Compound, Symmetry, System, Method, Remark, Result
a-InGaZnO (In:Ga:Zn = 3:2:1), -, "O atom (neighbours Ga at 1.83 Å (which has 4 O), Zn at 2.06 Å (4 O), In at 2.14 Å (5 O), Zn at 2.16 Å (5 O); 2.58 Å from the defect) at an O vacancy (charge +2; the missing O was bonded to 2 In and 1 Ga; nearest metals In at 2.2 Å, Ga at 2.3 Å, In at 2.6 Å, In at 3.0 Å and Ga at 3.4 Å), broadening of 1 eV, energy axis shifted so the ZnO peak matches experiment", LAK with a full core hole on r2SCAN geometries, such values missed their lab check; a learned potential made the glass, oxygen K-edge XAS onset (0.25 Mb cross-section threshold) 531.93 eV; intensity-weighted mean energy of the O K-edge absorption (528–548 eV) 538.46 eV; position of the only O K-edge absorption peak 537.3 eV
clean Ir(111), -, "ordered monolayer of the thiol C10H5F17S (R-SH → RS* + ½ H2, R = 1H,1H,2H,2H-perfluorodecyl), coverage 2.62 molecules nm⁻², 1 per surface cell", rev-vdW-DF2, this kind of calculation missed its lab check; such changes were mostly too negative, coating-induced work function change -0.59 eV
"OH/H-terminated Si0.5Ge0.5(100) (OH on Si and H on Ge in each dimer, alternating sides of the row)", -, "etch step (*GeH)(*Si)2Si(OH) + H2O(g) + H2O(g) → (*Si)2Si(OH)2 + *GeH2 + H2O(g) (H2O breaking the Si-Ge dimer bond, with a second H2O as the proton's relay), central Si, starting bonds to O/Si/Si/Ge = 1.66/2.35/2.36/2.47 Å, dissociation of the 2.47 Å bond, 1.22 nm² per cell", transition-state theory on HSE06-D3(BJ)//r2SCAN+rVV10 with a ωB97M-V cluster correction, r2SCAN+rVV10 missed its lab check on barriers; one random arrangement of the alloy, "log10 of the forward rate constant (s⁻¹) at 25 °C, starting from the adsorbed reactant -7.6; log10 of the forward rate constant (s⁻¹) at 250 °C, starting from the adsorbed reactant 0.3; log10 of the forward rate constant (s⁻¹) at 600 °C, starting from the adsorbed reactant 4.5"
cubic InP, F-43m, "H–Si defect pair (H_i–Si_In), minimum-energy configuration at every charge state", r²SCAN, the pair may not be bound, "P_min (q = +2, EF at VBM), lowest principal value of the elastic dipole tensor Pij (P > 0 for expansion) -1.5 eV; intermediate principal value of the elastic dipole tensor (positive = expansive) for charge state +2, Fermi level at the VBM -1.1 eV; P_max(q = +2, EF = E_VBM), largest eigenvalue of the elastic dipole tensor (positive = expansion) 3.2 eV"
breaking of the Si-N bond of the SiN_x model cluster Si(NHSiH3)F2-NHSiH3 by the H3PO4/H3O⁺ pair in water, -, "with 3 extra water molecules treated explicitly, 1 mol L⁻¹ preassembled etchant, via an associative pathway", ωB97M-V/SMD//B3LYP-D4, this method missed its lab check; ωB97M-V's Si-N barriers are far below those from measured etch rates, largest free energy barrier at 25 °C measured from the reactants or any preceding minimum 50.6 kJ mol⁻¹; log10(k_Eyring/s⁻¹) per bond at 25 °C with 1 mol/L pre-associated etchant 3.9
HfF4 (-111), -, "reaction Hf* + 4 F* + 4 SiH4(g) → Hf vacancy + HfH4(g) + 4 SiH3F(g) at a top Hf atom (originally bonded to 6 F), surface area of 1.78 nm² per cell", RPBE//r2SCAN+rVV10, r2SCAN+rVV10 missed its lab check on which materials etch, energy change of the overall reaction per etched atom 6.20 eV
amorphous In-Zn oxide (In:Zn = 5:1), -, "In atom (neighbours O at 2.15, 2.21, 2.21, 2.25, 2.28 and 2.32 Å; nearest metal Zn at 3.23 Å; 6.36 Å from the defect) at an O vacancy holding one H (charge 0; as H on metal; the missing O was bonded to 4 In; nearest metals In at 1.8 Å, In at 2.4 Å, In at 2.7 Å, In at 2.7 Å and Zn at 3.4 Å)", HSE06 on r2SCAN geometries, a learned potential made the glass; it may ionize in a larger cell; this form is never the stable one in HSE06, atomic s spin population ρs in the PAW sphere 0.002 electrons; α minus β p-electron population in the atom's PAW sphere 0.001 electrons; on-site d spin population (PAW sphere) 0.000 electrons
"fluorinated β-Ga2O3(010), with 11.6 F per nm²", -, "ligand transfer F* + B(OCH3)3 → OCH3* + BF(OCH3)2, which hands OCH3 to a top Ga atom (originally bonded to 3 F and 2 O), 1.37 nm² cell", r2SCAN+rVV10, "this method missed its lab check on barriers; a higher saddle may lie on the way; a lower path may exist; the saddle may be that of another motion; the surface is metastable, as it has a lower form", "intrinsic activation energy (relative to the adsorbed reactant) 1.61 eV; relative energy of the transition state, with the separated reactants as zero -0.46 eV; ETS − E_products(ads) 0.10 eV; overall barrier including desorption (largest rise from any state to a later one) 1.93 eV"
gaseous CH3CH2NH2, -, 10 Pa in 100 Pa of N2, unimolecular rate theory on PBE0-D3(BJ), the same calculation in ωB97M-V missed its lab check on main-group rates, "log10 of the total rate of unimolecular breakdown in one step, in s⁻¹, at 100 °C -25.3; log10 of the total rate of unimolecular breakdown in one step, in s⁻¹, at 200 °C -17.1; log10 of the total rate of unimolecular breakdown in one step, in s⁻¹, at 300 °C -11.5; log10 of the total rate of unimolecular breakdown in one step, in s⁻¹, at 400 °C -7.4; temperature for a total one-step unimolecular decomposition rate of 0.01 s⁻¹ 605 °C"
reactant complex of the gas-phase protolysis MoO2(acac)2 + H2O2 → MoO2(acac)(OOH) + Hacac, -, "singlet; Hacac: acetylacetone (enol), acac: acetylacetonate", ωB97X-D3(BJ), -, scissile Mo–O bond distance 1.99 Å; MBO(Mo–O) for the bond broken during the reaction 0.96; scissile H–O bond distance 0.98 Å; MBO(H–O) for the bond broken during the reaction 0.94; Mo–O distance (bond formed in the reaction) 3.93 Å; MBO of the Mo–O bond that forms in the reaction 0.00
Si2N2O, Cmc21, "sinoite structure, axes c < b < a, in shear on (001) along [010], other stresses relaxed", RPBE, -, true shear stress at a shear strain of 1.4% 1.83 GPa; true shear stress at a shear strain of 3.5% 4.55 GPa; true shear stress at a shear strain of 7% 8.93 GPa; true shear stress at a shear strain of 10.5% 13.0 GPa; true shear stress at a shear strain of 14% 16.5 GPa; true shear stress at a shear strain of 17.5% 19.5 GPa
Ga at the Cu(111)/α-quartz SiO2(0001) coincidence interface with O-terminated SiO2, -, "1 solute per 0.66 nm², 4:1 surface unit cell match, twist angle 0°, SiO2 strain 2.8% and 2.8%", GGA-PBEsol, "the same calculation in r2SCAN missed its lab check; an idealized interface, with no sites tried inside the SiO2; the conductor would break within itself first; the bare oxygen-rich face may have a lower form", "Rice-Wang strengthening energy per solute atom (positive = strengthening, negative = embrittling), solute remaining on the Cu surface -0.09 eV"
cubic Al4Sb3As, P-43m, "interstitial Pt, alloy with ordered site occupancies", r2SCAN+rVV10, the spin is unsure; a lower state may be missing, "number of unpaired electrons in the +1 charge state 1; number of unpaired electrons in the 0 charge state 0.0; local magnetic moment on the Pt atom in charge state +1, within its PAW sphere 0.14 μB"
monoclinic ZrO2, -, "W incorporated on the Zr sublattice, charge -1, spin 3/2, about C1 symmetry, nucleus: Zr with 7 O at 2.05 to 2.27 Å, 3.18 Å from the atom with the most spin", HSE, not checked against measurements, ⁹¹Zr nuclear quadrupole coupling constant (NQCC) -20.3 MHz; η_EFG 0.16
gaseous AlMe2(nPr), -, name: dimethyl(propyl)aluminium, binary-encounter-Bethe (BEB) theory on G0W0 levels//ωB97X-D3(BJ), not checked against measurements, incident electron energy at maximum ionization cross section 68 eV
Hf-O bond scission by aqueous HF2⁻ in Hf(OSiH3)2(OH)-OSiH3 (a model cluster for Hf silicate), -, "3 extra explicit H2O, [etchant] = 1 M, incoming ligand coordinates to the metal first", LC-ωPBE-D3(BJ)/SMD//B3LYP-D4, "this method missed its lab check; includes the metal's uptake of water; the metal may hold too few waters; forms with a further bridge, which can be much lower, were left out", "Gibbs energy change ΔG for forming the prereaction complex from the separated reactants at 25 °C -46.3 kJ mol⁻¹; Gibbs energy of activation Δ‡G for TS1 measured from the isolated reactants (formation of the Hf-F bond, 25 °C) -4.4 kJ mol⁻¹; Gibbs free energy at 25 °C of intermediate Int1 (after the metal binds a new ligand other than water, before bond cleavage) referenced to the infinitely separated reactants -77.5 kJ mol⁻¹; free energy of the second transition state (formation of the Hf–F bond) relative to the isolated reactants at 25 °C -43.2 kJ mol⁻¹; second-intermediate free energy referenced to the free reactants (bond not yet broken, entering group other than water bonded to the metal, 25 °C) -108.7 kJ mol⁻¹; TS3 free energy referenced to the free reactants (H transfer, 25 °C) -82.7 kJ mol⁻¹"
w-AlN, -, "Zr–Hf defect pair (Zr_Al–Hf_Al), minimum-energy configuration at every charge state", DD-r2SCAN, not checked against measurements, charge-state transition level (0/-) referenced to the VBM 5.53 eV; linear pressure coefficient of ε(0/-1) − E_VBM 7 meV/GPa; pressure coefficient of EC − ε(0/-1) 37 meV/GPa
tetragonal SrTiO3, I4/mcm, "Mn on Ti's site, charge -2, spin 5/2, about Ci symmetry, nucleus: O with 1 Ti at 1.81 Å, 1 Mn at 2.08 Å and 4 Sr at 2.66 to 2.85 Å, 2.08 Å from the atom with the most spin, mean of 6 alike", r2SCAN on HSE06 geometries, some of the distortion may be the host's own, spin density integrated over the atom's Voronoi cell 0.045 electrons
protonolysis reaction SiF4(g) + (CH3)3CNH2(g) → SiF3NHC(CH3)3(g) + HF(g), -, -, PBE0-D3(BJ)//ωB97X-D3(BJ), the same calculation in ωB97M-V missed its lab check on activation energies, enthalpy of the singlet transition state relative to the separated reactants at 298 K 79.5 kJ mol⁻¹
ALD cycle of Ni(EtCp)2 then O3 depositing Ni thermally on Ni(111), -, "doses: 10 Pa for 2 s then 100 Pa for 10 s, with 5 s purges", a mean-field microkinetic model on rev-vdW-DF2 (worse than guessing on published processes), "this model missed its lab check; the growth of metal is probably false, as such processes give oxides; may miss an oxide, with no Hubbard U; the model has no sink for the precursor's carbon, so any that stays limits growth; saturation is unsure, as dense layers rebuild the surface; self-limited growth", net Ni deposition per ALD cycle at 200 °C 1.9 atoms/nm²; net Ni deposition per ALD cycle at 300 °C 1.9 atoms/nm²; net Ni deposition per ALD cycle at 400 °C 2.3 atoms/nm²
"initially bare Rh(100), after adsorbing 0.9 N per nm²", -, "reaction 1/2 N2(g) → N(surface), 1.15 nm² cell", rev-vdW-DF2//r2SCAN+rVV10, r2SCAN+rVV10 missed its lab check, average ΔE of reaction over the coverage range from zero to the present coverage -0.59 eV
α-cristobalite SiO2(101) slab with 4.9 single Si–OH groups per square nanometer of surface, -, "reaction Zn-O-H* + GaMe3 → Zn-O-GaMe2* + CH4 (next cycle's ligand exchange; following O-H* + ZnMe2 → O-ZnMe* + CH4 and then O-ZnMe* + H2O → O-Zn(OH)* + CH4; the grafted Zn is bonded to one O and one OH of the surface), in-plane supercell area of 1.63 nm²", transition-state theory on HSE06-D3(BJ)//r2SCAN+rVV10 with a ωB97M-V cluster correction, r2SCAN+rVV10 missed its lab check on barriers; a higher saddle may lie on the way; a lower path may exist, log_10 k(400 °C) for barrier crossing by the adsorbed reactant (k in s⁻¹) 3.0
rearranged amorphous Al2O3 with F, -, "one impact of a neutral 50 eV Ar atom, normal incidence at 0 K, aimed 0.1 Å off the highest Al, the path missing an F 1.3 Å above the top by 0.84 Å and a top-level Al by 0.10 Å, z measured downward from the host's highest atom, negative above it", r2SCAN molecular dynamics, "one trajectory, not a mean; a learned potential made the glass", r(projectile–nearest atom) at t = 0.8 fs 3.23 Å; r(projectile–nearest atom) at t = 5 fs 2.61 Å; r(projectile–nearest atom) at t = 9.2 fs 2.02 Å; r(projectile–nearest atom) at t = 13.4 fs 1.56 Å; r(projectile–nearest atom) at t = 19 fs 1.62 Å; r(projectile–nearest atom) at t = 25.6 fs 1.54 Å
abstraction reaction Ti(CH3)Cl3 + OH → Ti(CH2)Cl3 + H2O in the gas phase, -, -, ωB97X-D3(BJ), -, S(products) − S(reactants) at 298 K and 1 bar 31.9 J/(mol K); reaction zero-point energy change ΔE_ZPE -0.7 kJ mol⁻¹